formula, space group, system, method, remark, result
Al1 Ga1 Sb2, "P-4m2, No. 115", "chromium atom occupying an aluminum lattice site (Cr_Al), an ordered alloy", r²SCAN+rVV10, -, Bader charge of the Cr atom (defect charge 0) 0.78 e; Bader charge of the Cr atom (defect charge -1) 0.72 e; Bader charge of the Cr atom (defect charge -2) 0.60 e
amorphous Ga-Zn-O with Ga:Zn = 2:1, -, "O atom (bonded to 1 Ga and 2 Zn; 2.72 Å from the defect) at an O vacancy holding one H (charge +1; as H on metal; the missing O was bonded to 2 Ga and 1 Zn; nearest metals Ga at 1.8 Å, Zn at 2.1 Å, Ga at 2.7 Å, Ga at 3.6 Å and Ga at 3.6 Å)", r2SCAN, such values missed their lab check; a learned potential made the glass, quadrupole coupling C_Q of ¹⁷O 5.45 MHz; field-gradient asymmetry η 0.65
adsorbate-free Re(0001) surface, -, "ordered monolayer of the carboxylic acid C7H6O2 (R-COOH → RCOO* + ½ H2, R = phenyl), 4.36 molecules per nm², 2 per cell", r²SCAN+rVV10 on rev-vdW-DF2 geometries, not checked against measurements, work function of the uncoated surface 5.17 eV
In at the (10-13)[1-210] symmetric tilt grain boundary in hcp Ru, -, one solute atom per 0.67 nm², r2SCAN, this method missed its lab check, segregation energy from a substitutional site in bulk Ru (negative if bound) (most stable site) -0.90 eV